* MgBiSbF8 (Cm): HSE06+D3(BJ) (remark: doubtful: the cell and its end members may not have kept one structure) ΔE_mix vs. C2/m MgSb2F8 and C2/m MgBi2F8 9.129 meV per atom